HSE06 run on Al2Ga2BP5 (R3m), constrained to the Ga2Al2BAs5 lattice finished: theoretical electronic band gap = 1.4 eV
PBEsol run on HfSnO4 (Cc) (remark: doubtful) finished: hole conductivity effective mass (directional harmonic mean) = 4.428 m_0